Simulation summary

With DFT-PBEsol, we obtain for monoclinic Na2ZnHfO4 (space group C2/m, #12) a bulk modulus K of 108 GPa.
Calculations on LuS (space group Fm-3m) (on the lattice of YS) with DFT-r2SCAN yield a D(E) averaged from about 0.2 eV below to about 0.2 eV above EF of 0.451 states/eV per atom and a mean carrier speed at the Fermi energy of 8.686 10⁵ m/s.